Computed values

When a Si dangling bond with three C neighbors and an added H atom near the 4H-SiC(11-20)/SiO<sub>2</sub> interface (interface 1, 0.8 Å inside the 4H-SiC) is calculated with TASK (remark: one site in one model; shallow levels aren't counted; a lower structure may be missing), the stable charge state across the 4H-SiC band gap is 0.00 e.